Simulation summary

tetragonal zirconium(IV) oxide (P4₂/nmc), decohesion between adjacent (100) planes, tetragonal structure, cleavage between layers 1.80 Å apart, with Zr and O in the outermost layer of each surface; r²SCAN; tensile stress across the cleavage plane when rigidly opened by 1.05 Å: 22.9 GPa; tensile stress across the cleavage plane when rigidly opened by 1.4 Å: 15.4 GPa; tensile stress across the cleavage plane when rigidly opened by 1.9 Å: 8.12 GPa; tensile stress across the cleavage plane when rigidly opened by 2.6 Å: 3.16 GPa; tensile stress across the cleavage plane when rigidly opened by 3.6 Å: 0.81 GPa
hexagonal tungsten monocarbide (P-6m2), decohesion between adjacent (01-12) planes, WC structure, interlayer spacing of 0.41 Å at the cleavage plane before separation, one face C-terminated and the other W-terminated; r²SCAN (remark: r2SCAN probably overstates the clean faces' magnetism); tensile stress across the cleavage plane when rigidly opened by 0.15 Å: 47.3 GPa; tensile stress across the cleavage plane when rigidly opened by 0.3 Å: 72.5 GPa; tensile stress across the cleavage plane when rigidly opened by 0.45 Å: 82.3 GPa; tensile stress across the cleavage plane when rigidly opened by 0.53 Å: 83.3 GPa; tensile stress across the cleavage plane when rigidly opened by 0.6 Å: 82.6 GPa; tensile stress across the cleavage plane when rigidly opened by 0.8 Å: 74.4 GPa